Calculations on AgGa<sub>5</sub>Se<sub>4</sub>S<sub>4</sub> in P-42m, tetragonal with r²SCAN (remark: without LO-TO splitting) yield a highest optical phonon frequency at Γ of 361 1/cm.
Calculations on Mg<sub>3</sub>In<sub>2</sub>S<sub>6</sub> in P3m1, trigonal with r2SCAN+rVV10 (remark: has imaginary modes; without LO-TO splitting) yield a highest optical phonon frequency at Γ of 419 1/cm.